adsorbed TiI4 on the Si-terminated (111) surface of C54-phase TiSi2 at a CH3 precoverage of 8.8 nm⁻², 1.36 nm² surface supercell by optB88-vdW//rev-vdW-DF2 (remark: the same calculation in rev-vdW-DF2 missed its lab check on clean surfaces; the surface itself rearranges; may include a further rebuilding of the surface) => adsorption energy (negative if bound) -0.80 eV
Mo(CO)6 + bare TiN(111) (Ti-terminated) system, coverage 1.08 × 10¹⁴ cm⁻², molecular state by r²SCAN+rVV10 (remark: this method missed its lab check; the slab's magnetism is unchecked; the slab's magnetism is probably much exaggerated) => adsorption energy (negative if bound) -10.08 eV
Ru/Si-terminated CsCl-type RuSi(110) precovered with 12.3 O per nm², with SiCl4 adsorbed, 0.97 nm² surface supercell by RPBE//rev-vdW-DF2 (remark: the same calculation in rev-vdW-DF2 missed its lab check on clean surfaces; the surface itself rearranges; the layer rearranges into a lower form than its reference; an adsorbed state may be short-lived; the layer has a lower arrangement that the search missed; the search may have missed a lower arrangement of the layer; may include a further rebuilding of the surface) => adsorption energy (negative if bound) 0.30 eV, change in adsorption energy from the clean surface (positive if weaker) -0.10 eV
MoOF4 on Si/Mo(110) at an Si precoverage of 10.7 atoms/nm², 1.12 nm² surface supercell by r²SCAN+rVV10//rev-vdW-DF2 (remark: the same calculation in rev-vdW-DF2 missed its lab check on clean surfaces) => adsorption energy (negative if bound) -1.21 eV
SiMe3(NMe2) adsorbed on fluorinated bixbyite In2O3(111), with 10.1 F per nm², coverage 0.56 × 10¹⁴ cm⁻², molecular state by HSE06-D3//r²SCAN+rVV10 (remark: not checked against measurements; one of several forms of this termination) => adsorption energy (negative if bound) -1.38 eV
ZnEt2 adsorbed on AlN(0001), with three F for every four top Al atoms, coverage 1.00 × 10¹⁴ cm⁻², molecular state by RPBE-D3//r²SCAN+rVV10 (remark: not checked against measurements; the slab has an unscreened polarization field; at best metastable, as a reacted form is lower in r2SCAN+rVV10; a bond of the surface opens) => adsorption energy (negative if bound) -2.00 eV
CH3/MoSi2(110) (tetragonal phase, Mo/Si-terminated) by r²SCAN+rVV10//rev-vdW-DF2 (remark: the same calculation in rev-vdW-DF2 missed its lab check) => adsorption energy (negative if bound) -1.90 eV, formation energy (against CH4(g) and H2(g)) 0.44 eV
PF3 adsorbed on Al/Rh-terminated RhAl(110) precovered with 5.9 Al(CH3) per nm², 1.01 nm² cell by RPBE//rev-vdW-DF2 (remark: the same calculation in rev-vdW-DF2 missed its lab check on clean surfaces; the layer rearranges into a higher form than its reference, and a lower one may exist) => adsorption energy (negative if bound) 0.25 eV, change in adsorption energy from the clean surface (positive if weaker) 1.45 eV
acetylacetone (enol) adsorbed on amorphous Ta2O5 with 4.7 OH per nm², coverage 0.79 × 10¹⁴ cm⁻², molecular state by rev-vdW-DF2//r²SCAN+rVV10 (remark: not checked against measurements; one small patch, and a learned potential made the glass; the surface is metastable, as it has a lower form) => adsorption energy (negative if bound) -1.17 eV
N2 adsorbed on bare In0.5Ga0.5As(110), coverage 0.69 per nm², intact by r²SCAN+rVV10 (remark: this method missed its lab check; the alloy is an ordered stand-in) => adsorption energy (negative if bound) -0.19 eV
Ni(CH2CHCH2)2 adsorbed on Si-terminated NiSi2(111) precovered with 5.2 I per nm², 1.15 nm² surface supercell by r²SCAN+rVV10//rev-vdW-DF2 (remark: the same calculation in rev-vdW-DF2 missed its lab check on clean surfaces) => adsorption energy (negative if bound) -2.07 eV, change in adsorption energy from the clean surface (positive if weaker) 1.11 eV
HCHO* on Ir(111) with C5H5 preadsorbed at 1.9 nm⁻², 1.61 nm² surface supercell by r²SCAN+rVV10//rev-vdW-DF2 (remark: the same calculation in rev-vdW-DF2 missed its lab check on clean surfaces; the layer has a lower arrangement that the search missed) => adsorption energy (negative if bound) -1.28 eV